## Mo₂C (Pbcn, no. 60), interstitial boron diffusion, fastest direction: [001], at 1 bar B₂H₆ and 1 bar H₂, dilute limit, compound formation neglected
PBEsol + harmonic transition-state theory on rescaled r²SCAN geometries and vibrations results
remark: not checked against measurements; one saddle of the network is mostly a move of host atoms, with an assumed prefactor
log10 P (permeability in atoms/m/s, T = 100 °C): -10.1

## unfunctionalized NiAl(110), ordered monolayer of the thiol C6H6S (R-SH → RS* + ½ H2, R = phenyl)
r²SCAN+rVV10 on rev-vdW-DF2 geometries results
remark: this kind of calculation missed its lab check
grafting density σ with the lower energy per molecule (tested at 3.46 and 4.33): 4.33 molecules/nm²

## gas-phase dissociation Hf(NiPr2)(OMe)3 → Hf(OMe)3 + NiPr2
B2GP-PLYP-D3(BJ)//ωB97X-D3(BJ) results
remark: not checked against measurements
bond strength (BDE, 0 K): 4.08 eV

## Mg-substituted polar orthorhombic ZrO₂ with Mg on 6.25% of cation sites and 3.12% of the O sites vacant to compensate it, biaxially strained (0%) (111) film, single Zr₃₀Mg₂O₆₂ SQS, coherent polarization reversal by exchange of the polar and nonpolar spacer layers
HSE06 on r²SCAN+rVV10 geometries results
theoretical band gap E_g (at the transition state): 5.24 eV